Crystal, Space group, System, Theory, Remark, Result, expt.
Mo1 Si2 W1 Zr2, "C2/m, no. 12", -, PBEsol, -, calculated band gap 0.00 eV, -
kesterite-type CZGS, -, "point defect Ag_Zn, 1 of 4 replaced", HSE06, -, calculated widest gap near the Fermi level 1.758 eV; calculated gap between filled and empty levels 0.000 eV, "undoped Cu2ZnGeS4 (kesterite, I-4): optical gap = 1.85 eV (powder, 298 K, direct-transition Tauc plot, synthesized with 5% sulfur excess, diffuse reflectance)"
Ba1 K1 Sb1, "P63/mmc, no. 194", -, HSE06, -, energy of formation -0.93 eV per atom, -
CsPbBiCl6, P312, -, r2SCAN+rVV10, -, energy of formation -1.54 eV per atom, -
HfZr4C5, C2/m, "Ti substituting for Zr (site 1 of 2), 1 in 12", HSE06, -, substitution energy 0.53 eV, -
C2 P1 Sn1 Ta4, "P-6m2, no. 187", "(11-20) slab, 8.1 Å thick", r2SCAN+SOC, -, work function 4.22 eV, -
A15 V3Ni, -, "point defect Cd_Ni, 1 of 8 replaced", AM05, doubtful: it includes the strain energy of another functional's geometry, substitution energy 2.20 eV, -
VNi8, I4/mmm, -, PBEsol, -, transverse speed of sound in a polycrystal 3.380 km/s; elastic Debye temperature 513.7 K, -
Mo1 Ta8, "I4/mmm, no. 139", "(110) slab, 13.9 Å thick", PBEsol, -, calculated band gap 0.00 eV, -
Co1 Ir1, "P-3m1, no. 164", "(10-10) slab, 4.6 Å thick", PBEsol+DMFT, -, largest lasting moment of a d shell in the paramagnet 1.128 μB; largest instantaneous moment of a d shell 1.741 μB; mass enhancement of the quasiparticles 2.372, -
B1 Na1 O4 Ti1, "I-4, no. 82", "point defect Cd_B, 1 of 5 replaced", r2SCAN+D3(BJ), doubtful: it includes the strain energy of another functional's geometry, substitution energy 6.53 eV, -
Al5 Ni1 Rh6, "Cmmm, no. 65", -, SevenNet-l3i5 (machine-learned potential), without LO-TO splitting, top optical phonon 385 cm⁻¹, -